First-principles data

1. monoclinic LaCuMgSe3 in P21/m: hybrid DFT (HSE06) electronic contribution to the dielectric constant 7.08, refractive index 2.66, linear birefringence 0.202, sub-bandgap reflectance 0.206, electronic polarizability α_e 22.1 Å³ per formula unit